According to DFT (r2SCAN), Gd-doped antipolar orthorhombic Pbca HfO2 with 6.25% Gd on the cation sites and 1.56% charge-compensating O vacancies on the O sites (clamped to the polar phase's (111) plane at -3% biaxial strain, in its own lowest orientation, one quasi-random Hf30Gd2O63 cell) (remark: not checked against measurements) has a pseudocubic short-axis length of 4.994 angstrom, an intermediate pseudocubic lattice parameter of 5.041 angstrom and a largest of the three pseudocubic cell lengths of 5.182 angstrom.